Calculated properties

Ga11 Li5 Sb6 Se12 Si1 (space group P1) by r²SCAN+rVV10 -> E_form -0.7 eV atom⁻¹
hafnium dichloride (HfCl2) (space group P63/mmc) by HSE06 -> computed minimum direct energy gap 2.26 eV
Be2Ta3N4 (space group P63/mmc) by r2SCAN -> shear modulus μ 144 GPa, modulus of elasticity in tension 373 GPa
Al20 Mo9 Zn7 (space group C2/m) by OFR2 -> total density of states (TDOS) at E_F 0.17 per eV per atom
Cd1 Te2 Zn1 (space group R3m), H interstitial (H_i) by r²SCAN, against HSE06's band edges -> donor level below the CBM 0.65 eV, defect acceptor level above the valence band edge 0.98 eV, deepest defect level measured from the nearest band edge 0.65 eV, ΔE_form(H_i, q = +1) at the VBM 1.08 eV
Al2 Au5 Mg2 Pd1 Zn2 (01-14) surface (space group P-3m1) by r2SCAN -> work function φ 4.5 eV
Cs1 Ge12 Sb8 Te4 Zr12 (space group Cmmm) by r²SCAN+rVV10 -> E_form -0.8 eV atom⁻¹
Ge4 O9 Ra1 (space group P-6c2) by r2SCAN -> average volume per atom 14 A^3/atom
C3 Cr2 Ta1 Ti1 (space group Cm) by PBEsol -> net magnetic moment μ 0.0 μB/atom
Cu1 Li1 O2 (001) surface (space group I41/amd) by r²SCAN+U+rVV10 -> ionisation energy 6.6 eV
Cu1 Ga3 Ge6 Lu6 Ni2 Y6 (101) surface (space group Pm) by RPBE (remark: on the second side of (101), next to Lu and Ni) -> DFT-RPBE N2 dissociation barrier relative to the adsorbed molecule 0.55 eV
Ce4 O13 Sr4 (space group Pm) by r²SCANh -> average volume per atom 15 A^3/atom
Co1 Pd2 (space group P-3m1) by r2SCAN -> average volume per atom 14 A^3/atom
Bi1 Na1 Sr2 Te1 (space group P4/nmm) by r²SCAN+rVV10 -> shear modulus μ 21 GPa, modulus of elasticity in tension 52 GPa
Co2IrPd7 (space group P4/mmm) by r2SCAN -> bulk modulus B_0 196 GPa
Al6 C9 Zr5 (space group R-3m) by r2SCAN -> maximum phonon frequency ω_max at the Gamma point (no NAC) 790 1/cm